| Formula | Space group | Functional | Remark | Result |
|---|---|---|---|---|
| RuMn | P4/mmm | HSE06 | doubtful: it relaxed to a cell whose proportions differ from the given one's by over 8% | volume 14.9 Å³ per atom |
| Nb2Ga | I4/mmm | PBEsol | - | density of states within about 0.2 eV of the Fermi level 0.969 states/eV per atom; mean Fermi velocity 2.854 10⁵ m/s; shear modulus (Hill average) 70.18 GPa; Young's modulus (Hill average) 185.5 GPa; elastic constant C11 250.1 GPa; elastic constant C12 149.8 GPa |